DFT results

CaLa2Mg3 (P4/mmm, tetragonal), dilute limit of Sn doping by DFT (r2SCAN) (remark: it replaces Mg) => heat of solution at saturation 0.46 eV, change of volume -7.1 Å³ per solute atom
Ni0.25Mg0.75TiO3 (R-3), random alloy by r²SCAN+U => mean nearest neighbour distances (Ni–O) 2.09 Å, mean nearest neighbour distances (Mg–O) 2.10 Å
CaZn2Sb2 (P-3m1), (0001) surface, ending in Zn over Sb, from the bulk band edges by r²SCAN+rVV10 => electron affinity 4.2 eV
Remeika phase La3Rh4Sn13, (111) face, outermost layer 3 Sn, subsurface 3 Sn and, on the other side, outermost layer 3 Sn, subsurface Sn and 3 Sn by DFT (r2SCAN) => mean surface energy 0.97 J/m², mean tensile surface stress averaged over directions 1.0 N/m